LDA run on polar orthorhombic (Pca21) Hf0.5Zr0.5O2 with Mg on 6.25% of the cation sites and compensating vacancies on 3.12% of the O sites, (001) film at 0% biaxial strain, one quasi-random Hf15Zr15Mg2O62 cell, single domain, axis 1 the long one and 3 along the polarization as counted from fluorite (remark: not checked against measurements) finished: stiffness matrix element C11 = 353 GPa, stiffness matrix element C22 = 390 GPa, stiffness matrix element C33 = 394 GPa, stiffness matrix element C23 = 138 GPa, stiffness matrix element C13 = 118 GPa, stiffness matrix element C12 = 152 GPa
r2SCAN run on amorphous In-Ga-Zn-O (In:Ga:Zn = 1:3:2), O atom (bonded to 3 Ga and 1 Zn at 1.88 to 2.18 Å), defect-free, melt-quenched sample 7 (remark: such values missed their lab check; a learned potential made the glass) finished: ¹⁷O quadrupolar coupling constant C_Q = -1.90 MHz, EFG asymmetry parameter η = 0.17
r2SCAN+rVV10 run on gaseous bis(N,N'-diisopropylacetamidinato)magnesium (Mg(iPr-amd)2), C atom (bonded to 3 H and C; C-C 1.51 Å; one of 2 alike), isolated, in vacuum finished: bond distance R(C–H) = 1.09 Å
r2SCAN run on bixbyite indium(III) oxide (Ia3̄), defect pair of substitutional silicon on the indium site and an oxygen interstitial, net charge -1, at the In lattice position having 6 O atoms 2.13 to 2.23 Å away (remark: such values missed their lab check) finished: initial-state shift in O 1s core-electron binding energy (ΔCEBE) from its perfect-crystal value, for a single atom 3.2 Å from the defect center = -0.65 eV, initial-state O 1s core-level binding-energy shift relative to the perfect crystal (single atom 3.5 Å from the defect center, lower value of the 2 inequivalent sites at that distance) = -1.17 eV, O 1s BE(defective) − BE(pristine), initial state only, single atom, higher-valued of 2 kinds of site at 3.5 Å from the defect centre = -0.14 eV, initial-state shift in O 1s core-electron binding energy (ΔCEBE) from its perfect-crystal value, for a single atom 3.8 Å from the defect center = -1.19 eV, initial-state shift in O 1s core-electron binding energy (ΔCEBE) from its perfect-crystal value, for a single atom 4.0 Å from the defect center = -1.18 eV